First-principles data

wurtzite AlN in P6<sub>3</sub>mc, defect pair of substitutional zirconium on the aluminum site and substitutional zinc on the aluminum site, charge -1, spin 1/2, about Cs symmetry, nucleus: Al with 4 N at 1.86 to 1.91 Å, 3.32 Å from the atom with the most spin, mean of 2 alike by PBEsol on HSE06 geometries → ²⁷Al nuclear quadrupole coupling constant (NQCC) -3.17 MHz, N↑ − N↓ in the atom's Voronoi cell 0.014 electrons
α-Al<sub>2</sub>O<sub>3</sub>, defect pair of substitutional hafnium on the aluminum site and substitutional calcium on the aluminum site, charge +1, spin 1/2, about C1 symmetry, nucleus: Al with 6 O at 1.79 to 2.18 Å, 2.18 Å from the atom with the most spin by PBEsol on HSE06 geometries → ²⁷Al nuclear quadrupole coupling constant (NQCC) -6.90 MHz, N↑ − N↓ in the atom's Voronoi cell -0.002 electrons